Calculated properties

We ran PET-OMat-S (machine-learned potential) on Zr2TiPd2In3 (Amm2) and found that its incompressibility is 105 GPa.
We ran BEEF-vdW on ZrWSn2S8 (C2/m) and found that its density of states within about 0.4 eV of the Fermi energy is 0.382 states/eV per atom.
When Pb4CdSe2Te3 (R3m, #160) is calculated with DFT-LDA, the formation energy is -0.40 eV/atom.
When LiZr3 (P63/mmc, #194) is calculated with DFT (PBEsol) (remark: without LO-TO splitting), the maximum zone-center phonon frequency (no LO-TO splitting) is 378 1/cm.
We ran r2SCAN meta-GGA on V2FePd5 (I4/mmm, #139) (remark: doubtful) and found that its atomic volume is 14.4 A^3/atom.
When NaICl2 (C2/c, #15) is calculated with rMS-RPBEl, the formation energy is -0.95 eV/atom.
We ran DFT (PBEsol) on SnHg2ZnS4 (I-42m, #121) and found that its lowest zone-center optical phonon frequency (negative if imaginary) is 23.94 1/cm, its ε_∞ (isotropic average) is 8.954 and its n_avg (long-wavelength limit, mean over directions) is 2.992.
We ran DFT-LDA on Ta5Zr (Cmmm) and found that its density of states within about 0.2 eV of the Fermi energy is 1.534 states/eV per atom.
We ran HSE06 hybrid DFT on B19 TiPt (Pmma) (+1% biaxial strain in the (001) plane) (remark: without LO-TO splitting) and found that its maximum zone-center phonon frequency (no LO-TO splitting) is 246 1/cm.
When Rb2Mg2AsSb (P4mm, #99) is calculated with N12 (remark: doubtful), the ε_∞ (isotropic average) is 8.272 and the n_avg (long-wavelength limit, mean over directions) is 2.876.
When Li3ScBi2 (P-3m1, #164) is calculated with PET-OMat-S (machine-learned potential), the elastic constant C44 is 26.04 GPa, the VRH Poisson's ratio is 0.235, the aggregate compressional wave velocity V_P is 3.368 km s⁻¹, the speed of sound (shear waves, polycrystal) is 1.983 km s⁻¹ and the Debye temperature from elastic constants is 235.8 K.
When W2Mo2S7Se (P3m1, #156) (ε_biax = -1.5% in the (0001) plane) is calculated with rVV10, the E_strained − E_unstrained is 7.008 meV per atom and the mean in-plane stress σ_∥ (positive = tensile) is -4.056 GPa.